Q: What does LDA give for the (100) face of Cd2SSe2Zn (#119) (d_slab = 10.5 Å) (remark: doubtful: it includes the strain energy of another functional's geometry)?
A: The specific surface energy is 0.49 J/m².

Task: estimate the PBEsol result for the (100) face of CoFe (#65) (d_slab = 4.2 Å).
Answer: specific surface energy 2.95 J/m²

Q: What does PBE give for the (001) face of ordered NiGe0.5Si0.5 (#4) (d_slab = 13.8 Å) (remark: doubtful: it includes the strain energy of another functional's geometry)?
A: The specific surface energy is 0.60 J/m².

Q: What does LDA give for the (11-20) face of CGeSi2 (#160) (d_slab = 3.4 Å)?
A: The specific surface energy is 0.77 J/m².

Task: estimate the MACE-MPA-0 (machine-learned potential) result for the (100) face of CN4Si2 (#41) (d_slab = 8.3 Å).
Answer: specific surface energy 1.24 J/m²

Task: estimate the PET-OMat-S (machine-learned potential) result for the (001) surface of Mn (Fm-3m) (7.0 Å film).
Answer: specific surface energy 2.52 J/m²

Q: What does PW91 give for the (100) face of BiNaS2 (#43) (d_slab = 9.9 Å) (remark: doubtful: it includes the strain energy of another functional's geometry)?
A: The specific surface energy is 0.49 J/m².

Q: What does PBE+D3 give for the (11-20) face of HgSeTeZn (#160) (d_slab = 8.6 Å) (remark: doubtful: it includes the strain energy of another functional's geometry)?
A: The specific surface energy is 0.34 J/m².

Q: What does PET-OMat-S (machine-learned potential) give for the (100) face of AgAlCo4Ti2 (#65) (d_slab = 12.1 Å)?
A: The specific surface energy is 2.11 J/m².

Task: estimate the r2SCAN+D3(BJ) result for the (11-20) surface of Ga2GeTe (R3m) (6.2 Å film) (remark: doubtful: it includes the strain energy of another functional's geometry).
Answer: specific surface energy 0.68 J/m²

Task: estimate the MACE-MPA-0 (machine-learned potential) result for the (001) face of Cr2NiTe4 (#12) (d_slab = 17.9 Å).
Answer: specific surface energy 0.80 J/m²

Q: What does PBE give for the (101) face of CoSc2 (#140) (d_slab = 8.4 Å)?
A: The specific surface energy is 1.32 J/m².

Q: What does PBEsol give for the (010) surface of Bi2Sb2SeTe5 (Cm) (8.6 Å film)?
A: The specific surface energy is 0.39 J/m².

Q: What does SevenNet-0 (machine-learned potential) give for the (100) face of ThCr2Si2-type As2LaPd2 (d_slab = 10.6 Å)?
A: The specific surface energy is 0.61 J/m².

Q: What does r²SCAN give for the (001) face of Si6Ta2W (#21) (d_slab = 19.6 Å) (remark: doubtful: it includes the strain energy of another functional's geometry)?
A: The specific surface energy is 2.33 J/m².

Q: What does PET-OMat-S (machine-learned potential) give for the (001) surface of ZrSi2 (Cmcm) (5.5 Å film)?
A: The specific surface energy is 1.61 J/m².

Task: estimate the PET-OMat-S (machine-learned potential) result for the (110) face of thorite (O4SiTh) (d_slab = 10.1 Å).
Answer: specific surface energy 1.04 J/m²

Q: What does PET-MAD-S 1.6 (machine-learned potential) give for the (11-20) face of C2GePb3 (#156) (d_slab = 6.0 Å)?
A: The specific surface energy is -0.09 J/m².

Q: What does r²SCAN give for the (100) surface of Ni2MnGa (I4/mmm) (7.5 Å film) (remark: doubtful: it includes the strain energy of another functional's geometry)?
A: The specific surface energy is 1.93 J/m².

As measured, Ti (P63/mmc) has a mean surface energy of 1.7 J/m².
Task: estimate the MEAM (force field) result for the (111) surface of Ti (Fm-3m) (19.0 Å film).
Answer: specific surface energy 2.05 J/m²

Q: What does PBEsol give for the (110) surface of InBi (F-43m) (7.1 Å film)?
A: The specific surface energy is 0.35 J/m².

Task: estimate the r²SCAN result for the (11-20) face of PbSSeSn (#160) (d_slab = 6.3 Å) (remark: doubtful: it includes the strain energy of another functional's geometry).
Answer: specific surface energy 0.42 J/m²

Q: What does PBE+D3(BJ) give for the (100) surface of B2Te5 (I4/m) (12.0 Å film) (remark: doubtful: it includes the strain energy of another functional's geometry)?
A: The specific surface energy is 0.41 J/m².

Task: estimate the PBE+D3(BJ) result for the (10-10) face of AlN (d_slab = 5.4 Å) (remark: doubtful: it includes the strain energy of another functional's geometry).
Answer: specific surface energy 2.36 J/m²

Task: estimate the PBE result for the (100) surface of Zn2CdO3 (Cmc21) (10.2 Å film).
Answer: specific surface energy 0.84 J/m²

Task: estimate the r²SCAN result for the (11-20) face of GaInSe3 (#161) (d_slab = 13.6 Å) (remark: doubtful: it includes the strain energy of another functional's geometry).
Answer: specific surface energy -0.14 J/m²

Q: What does LDA give for the (11-20) face of AsGaInSb (#156) (d_slab = 6.4 Å)?
A: The specific surface energy is 0.46 J/m².

Q: What does SevenNet-0 (machine-learned potential) give for the (110) face of L10 CuNi (d_slab = 14.0 Å)?
A: The specific surface energy is 1.68 J/m².

Q: What does AM05 give for the (001) surface of K2SnTe3 (Cmce) (13.3 Å film) (remark: doubtful: it includes the strain energy of another functional's geometry)?
A: The specific surface energy is 0.18 J/m².

Task: estimate the PBEsol result for the (100) face of ClPRb4 (#31) (d_slab = 8.0 Å).
Answer: specific surface energy 0.21 J/m²

Task: estimate the PBEsol result for the (100) face of Ga2NP (#31) (d_slab = 7.0 Å).
Answer: specific surface energy 0.58 J/m²

Q: What does PBE+rVV10L give for the (100) face of Ir3V (#139) (d_slab = 9.5 Å) (remark: doubtful: it includes the strain energy of another functional's geometry)?
A: The specific surface energy is 3.51 J/m².